When K2Ba4W2O11 (potassium barium tungsten oxide) (space group P1) is calculated with r2SCAN meta-GGA, the shear modulus is 26 GPa and the Young's modulus is 67 GPa. When HfGeTe4 (space group Pmn2_1) is calculated with r²SCAN+rVV10, the energy of formation is -0.5 eV per atom. When Tl2PbHfS4 (thallium lead hafnium sulfide) (space group P2/m) is calculated with HSE06 hybrid DFT, the computed band gap is 0.6 eV. When CuO (copper oxide) (space group P4_2/mmc) is calculated with r²SCAN linear response, the Curie-Weiss temperature by linear response is -246 K. When Cu3Ni2S12 (space group P2/m) is calculated with r²SCAN+rVV10 (remark: the magnetic order is undecided), the largest atomic moment is 1.11 μB, the magnetisation is 0.10 T, the size of the spin polarisation at Fermi level is 27 % and the lead of parallel spins over the best other order is 3 meV per magnetic atom. We ran r2SCAN meta-GGA on Cs2MgCrH6 (cesium magnesium chromium hydride) (space group P-3m1) and found that its largest atomic moment is 1.48 μB, its magnetisation is 0.00 T and its lead of parallel spins over the best other order is -3 meV per magnetic atom. We ran r²SCAN+U on NiAlCrO4 (nickel aluminum chromium oxide) (space group P2_1) and found that its computed band gap is 2.5 eV. When cubic ZrCuF6 (space group Fm-3m) is calculated with r2SCAN meta-GGA, the energy of formation is -3.2 eV per atom. When MgAu2O6 (magnesium gold oxide) (space group P-31m) is calculated with r²SCAN+rVV10, the energy of formation is -0.6 eV per atom. When Zr5GeSb3 (space group P6_3/mcm) is calculated with r2SCAN meta-GGA, the ratio of the density of states at the Fermi level to its mean on the fuller side is 0.68 and the mean density of states on the fuller side is 0.72 per eV per atom. When CaCsBr2Cl (space group Imma) is calculated with DFT (PBE), the computed least direct gap is 4.62 eV. When Ca2Ni3F12 (calcium nickel fluoride) (space group R-3) is calculated with r²SCAN+U, the computed least direct gap is 1.39 eV.